First-principles data

Th2NiP2 (space group P63/mmc, No. 194), (10-14) surface plane, NM calculation
functional: r2SCAN meta-GGA
work function: 3.08 eV

La2Ni2Ag (space group Cmmm, No. 65), (041) surface plane, NM calculation
functional: r2SCAN meta-GGA
work function: 2.68 eV

Th2MgGe2 (space group P4/mbm, No. 127), (110) surface plane
functional: r2SCAN meta-GGA
work function: 3.44 eV

CaAg2Bi2 (space group Cmcm, No. 63), (010) surface plane
functional: r²SCAN+rVV10
work function: 4.19 eV

Sc5Se4 (space group I4/m, No. 87), (210) surface plane
functional: r2SCAN meta-GGA
work function: 2.96 eV

W11Al4 (space group P-1), (1-12) surface
functional: r2SCAN meta-GGA
work function: 4.97 eV

Ta2Be3 (space group Cmcm, No. 63), (151) surface plane
functional: r2SCAN meta-GGA
work function: 4.52 eV

Sc12Co6In (space group Im-3, No. 204), (310) surface plane
functional: r2SCAN meta-GGA
work function: 3.52 eV